First-principles data

Cu$_2$La$_2$O$_2$TeS (P4mm, #99), H$_\text{i}$ center | r2SCAN with HSE06 band edges | transition level above valence band (+1/-1): 0.72 eV | transition level below conduction band (+1/-1): 1.58 eV